First-principles data

compound	space group	method	max. long-lived d moment (PM state) [μB]	maximum equal-time d-shell moment [μB]	quasiparticle mass enhancement factor m*/m_b
Hf2ZrMoN2	Amm2	PBEsol+DMFT	0.164	1.760	1.090